Calculated properties

At the DFT-LDA level, Ga2Te3 (Cc) shows a volume of 30 Å³/atom.